v2-sregTM gives the V-W compound V2W [P-3m1, trigonal] a density of states within about 0.2 eV of the Fermi energy of 1.240 states/eV per atom and a Fermi-surface average of v_F of 3.295 10⁵ m/s.
r2SCAN meta-GGA gives PdTeI [P42/mmc] a density of states within about 0.4 eV of the Fermi energy of 0.464 states/eV per atom.
DFT (PBEsol) gives a neutral S self-interstitial in SrSnS3 (strontium tin sulfide) [Cmcm, orthorhombic] (30-atom supercell, referenced to the pure elements) an energy of formation of 1.2 eV.
r²SCAN+rVV10 predicts that a (11-20) slab of Ni-Cu compound NiCu5 [P-3m1, trigonal] (t_film = 3.8 Å) (remark: doubtful) has a density of states within about 0.2 eV of the Fermi energy of 0.463 states/eV per atom.
DFT (PBEsol) predicts that the Ni-In-Al-Ga compound Ni12In2AlGa [I4/mmm, tetragonal] has a heat of formation of -0.2 eV atom⁻¹.
HSE03 predicts that ThFe2Ge2 (thorium iron germanide) [I4/mmm, tetragonal] has a density of states within about 0.2 eV of the Fermi energy of 0.472 states/eV per atom.
r2SCAN meta-GGA gives W substituting for Nb in KNaEuNbO5 [P4/nmm] (1 in 4) a substitutional energy of 0.8 eV.
DFT-LDA gives Ni5GeS2 [I4/mmm] a density of states within about 0.4 eV of the Fermi energy of 0.593 states/eV per atom.
MACE-MPA-0 (machine-learned potential) gives La2PdO2 (lanthanum palladium oxide) [I4/mmm, tetragonal] a B_0 of 74 GPa.
DFT-LDA predicts that BMn6Si2 [P-62m, hexagonal] has a total magnetic moment per atom of 0.8 μB per atom.
r²SCAN+rVV10 gives a neutral Ni-on-Cu antisite (next to 6 Cu and 6 Ni) in Ni-Cu compound Ni2Cu7 [P-31m, trigonal] (in the nickel-rich limit, using a cell of 27 atoms) an energy of formation of 0.1 eV.
SevenNet-l3i5 (machine-learned potential) predicts that Hf on the Sc site (next to 12 Co, 1 Sc and 3 Zr) in Sc-Zr-Co compound Sc3ZrCo8 [R3m, rhombohedral] (1 of 9 replaced) has a substitutional energy of 0.0 eV.
DFT-LDA predicts that a (1 0 0)-oriented Ag2BBaSe4 surface [I-42m, tetragonal] (t_film = 10.2 Å) has a calculated energy band gap of 0.0 eV.
vdW-DF predicts that a neutral vacancy on the O sublattice (site 4 of 4) in LaYSc2O6 (lanthanum yttrium scandium oxide) [Pmn21, orthorhombic] (40-atom supercell, referenced to the pure elements) (remark: doubtful: it includes the strain energy of another functional's geometry) has an energy of formation of 6.9 eV.
HSE06 hybrid DFT predicts that Au substituting for Co in Rb2AgCoCl6 [Fm-3m] (1 in 4) has a largest on-site spin moment of 2.286 μB.
DFT (PBEsol) predicts that B on the C site (site 2 of 2) in 4H-CSi [P63mc, hexagonal] (1 of 16 replaced) has a calculated largest gap near E_F of 1.420 eV and a calculated E_gap (HOMO-LUMO) of 0.000 eV. When undoped CSi (4H, P63mc) is measured, the band gap is 3.23 eV (indirect).
HSE06 hybrid DFT predicts that a (1 0 0) slab of K2ThAu2Te4 (potassium thorium gold telluride) [C2/m, monoclinic] (t_film = 8.1 Å) has a mean nearest-neighbour (NN) spacing of 2.926 Å, a vertical distance between the film's topmost and bottommost nuclei of 6.260 Å and a minimum distance between any two atoms of 2.676 Å.
HSE06 hybrid DFT gives N2Nb3O [P4/mmm, tetragonal] a density of states within about 0.4 eV of the Fermi energy of 0.345 states/eV per atom.
HSE06 hybrid DFT gives a neutral Al-on-Sr antisite in AlN3SiSr [P21, monoclinic] (48-atom host supercell) a calculated largest gap near E_F of 1.884 eV, a calculated E_gap (HOMO-LUMO) of 1.884 eV, a total magnetization of the cell of 1 μB and a largest on-site spin moment of 0.186 μB.
HSE06+D3(BJ) gives a neutral Nb-on-Te antisite in Nb3Te2 (niobium telluride) [I4/mmm, tetragonal] (25-atom host supercell) a density of states within about 0.4 eV of the Fermi energy of 0.465 states/eV per atom.
r2SCAN meta-GGA predicts that a neutral Sb-on-Ga antisite (site 1 of 3) in AsGa3NSb [Cm, monoclinic] (36-atom host supercell) has a density of states within about 0.4 eV of the Fermi energy of 0.155 states/eV per atom.
r2SCAN meta-GGA predicts that a neutral Mn-on-W antisite in Ti-W-Mn compound Ti5WMn4 [P4/mmm, tetragonal] (40-atom supercell, referenced to the pure elements) (remark: doubtful: the cells may be in different spin or electronic states, so their differences needn't come from the stated change) has an energy of formation of -2.5 eV.
MACE-MPA-0 (machine-learned potential) gives Bi3TeSe3 [P21/m] (remark: doubtful: it relaxed to a cell whose proportions differ from the given one's by over 8%) a heat of formation of -0.3 eV atom⁻¹.
rVV10 gives a (1 0 0)-oriented GePt2Sn surface [Pmmn, orthorhombic] (t_film = 7.9 Å) (remark: doubtful: it includes the strain energy of another functional's geometry) a surface energy σ of 1.1 J m-2.